Simulation summary

Within DFT (r2SCAN), PbSnBeSe3 (I4mm, no. 107) is found to have a mean atomic volume of 26 Å3/atom.
Within DFT (PBEsol), La2GaAl2Sn (P-6m2, no. 187) (P-6m2 atomic arrangement with 62% mixed pairs) is found to have a mean atomic volume of 25 Å3/atom.